Q: What does HSE06 give for Na2CoAlO4 (P2/m)?
A: The theoretical E_g (direct) is 4.28 eV.

Q: What does r²SCAN+D4 give for rhombohedral GaGe3Te (R-3m)?
A: The minimum VB1–VB2 splitting over states near the VBM is 0.00 eV, the smallest principal effective mass of holes is 0.14 m_e, the effective hole mass m_h* along the direction of largest mass is 0.68 m_e, the energy separation between the highest and second-highest valence bands at the VBM k-point is 0.08 eV, the max(⟨m_e*⟩, ⟨m_h*⟩) is 0.30 m_e and the e–h directional contrast is 48.4.

Task: estimate the r2SCAN result for hexagonal LuN6 (P63/m).
Answer: theoretical band gap E_g 0.00 eV

Task: estimate the r2SCAN result for rhombohedral ordered LiCd0.5Zn0.5F3 (R-3).
Answer: V/N 11.6 Å³/atom

Task: estimate the r²SCAN+rVV10 result for tetragonal CdPd5As (P4/mmm).
Answer: net magnetic moment μ 0.00 μB/atom

Q: What does r²SCAN+rVV10 give for rhombohedral AgZr2(PO4)3 (silver zirconium phosphate) (R-3c)?
A: The pressure coefficient of the mean refractive index is 0.93 10⁻³ per GPa, the largest stress-optical coefficient is 6.1 per TPa, the largest longitudinal-mode acousto-optic figure of merit is 0.39 10⁻¹⁵ s³/kg and the maximum n⁷p²/(ρv) for Brillouin scattering is 24.8 10⁻⁹ m² s/kg.

Task: estimate the r2SCAN result for RhAs2 (P21/c).
Answer: static k value 32.3

Q: What does r²SCAN+rVV10 give for orthorhombic Bi2CsClF6 (Imm2)?
A: The theoretical dE_g/d ln V is -0.69 eV, the pressure coefficient of the energy gap (dE_g/dp) is 22.8 meV per GPa and the theoretical volume deformation potential of the minimum direct band gap is -0.85 eV.